Simulation summary

Within EAM (force field), rhombohedral Cu3AgNi [R3m, #160] is found to have a compression modulus of 118 GPa. Within r2SCAN meta-GGA, orthorhombic SnZn5Ca6 [Immm, #71] is found to have a compression modulus of 38 GPa. Within DFT (PBEsol), tetragonal GaPdNb [I4mm, #107] is found to have a compression modulus of 187 GPa. Within DFT (PBEsol), monoclinic ZnHg3Cd4S8 [Pm, #6] is found to have a compression modulus of 63 GPa. Within PET-OMat-S (machine-learned potential), monoclinic CuZnMgSrSi2 [C2/m, #12] is found to have a compression modulus of 62 GPa. Within DFT (PBEsol), orthorhombic Pt2ZrMg3 [Pmc21, #26] is found to have a compression modulus of 99 GPa. Within PET-OMat-S (machine-learned potential), monoclinic SnAg2Pd3 [P2/m, #10] is found to have a compression modulus of 121 GPa. Within DFT (PBEsol), tetragonal CuO [P42/mmc, #131] is found to have a compression modulus of 164 GPa. Mg9InGa2 [P4/mmm] was studied in HSE06 hybrid DFT, where its compression modulus equals 43 GPa. Within MACE-MPA-0 (machine-learned potential), orthorhombic HgMg2S3 [Fdd2, #43] is found to have a compression modulus of 54 GPa. Within MACE-MPA-0 (machine-learned potential), tetragonal Zn4IrSc5 [P4/mmm, #123] is found to have a compression modulus of 74 GPa. Fe5CoRh2 [I4/mmm] was studied in DFT-LDA, where its compression modulus equals 231 GPa. monoclinic GaAlLu2C2 [Pm, #6] was studied in PET-MAD-S 1.6 (machine-learned potential), where its compression modulus equals 107 GPa. hexagonal NiZrSi [P63mc, #186] was studied in SevenNet-l3i5 (machine-learned potential) (remark: doubtful: it relaxed to a cell whose proportions differ from the given one's by over 8%), where its compression modulus equals 143 GPa. hexagonal AlHf4C2Se [P-6m2, #187] was studied in MACE-MPA-0 (machine-learned potential), where its compression modulus equals 155 GPa. orthorhombic FeTi3N [Cmcm, #63] was studied in PET-OMat-S (machine-learned potential), where its compression modulus equals 183 GPa. Within PET-OMat-S (machine-learned potential), rhombohedral Cu4Co [R-3m, #166] is found to have a compression modulus of 151 GPa. tetragonal Zn3Au2Ni [P4/mmm, #123] was studied in SevenNet-0 (machine-learned potential) (remark: doubtful: it relaxed to a cell whose proportions differ from the given one's by over 8%), where its compression modulus equals 121 GPa. hexagonal Al3PtMg3Ge2 [P-62m, #189] was studied in DFT (PBEsol), where its compression modulus equals 85 GPa. Within PET-OMat-S (machine-learned potential), monoclinic AlGa2BAs4 [Cm, #8] is found to have a compression modulus of 73 GPa. cubic Fe3Ge [Pm-3m, #221] was studied in PET-OMat-S (machine-learned potential), where its compression modulus equals 148 GPa. Within DFT (PBEsol), La4PtCu3 [Pmm2] is found to have a compression modulus of 59 GPa. Within MACE-MPA-0 (machine-learned potential), orthorhombic AuAgK2Se2 [Amm2, #38] is found to have a compression modulus of 29 GPa. Within DFT (PBEsol), trigonal Pb2MgS2Se [P-3m1, #164] is found to have a compression modulus of 62 GPa. monoclinic Al2Ga8N4As5P [Pm, #6] was studied in SevenNet-l3i5 (machine-learned potential), where its compression modulus equals 83 GPa. tetragonal Pt2HfScLa [I-4m2, #119] was studied in DFT (PBEsol), where its compression modulus equals 118 GPa. monoclinic InAu5 [P2/m, #10] was studied in DFT (PBEsol), where its compression modulus equals 152 GPa. hexagonal RhMg2 [P-62m, #189] was studied in PET-OMat-S (machine-learned potential), where its compression modulus equals 79 GPa. Within MACE-MPA-0 (machine-learned potential), hexagonal Ag6LaBa2 [P6/mmm, #191] is found to have a compression modulus of 34 GPa. Within DFT (PBEsol), orthorhombic Pt3Co2 [Fmmm, #69] (remark: doubtful: it relaxed to a cell whose proportions differ from the given one's by over 8%) is found to have a compression modulus of 260 GPa. La2CoIr3 [R-3m] was studied in MACE-MPA-0 (machine-learned potential), where its compression modulus equals 155 GPa. orthorhombic NiCo2Mo [Fmmm, #69] was studied in DFT (PBEsol), where its compression modulus equals 280 GPa.